crystal, space group, functional, result
F8 O17 P6 Zr3, P2₁/m, r2SCAN+rVV10, calculated Eg 4.86 eV
Cd1 In2 Sb4 Sn1, I4̄2m, r2SCAN+rVV10, shear modulus G 21 GPa; Young modulus 55 GPa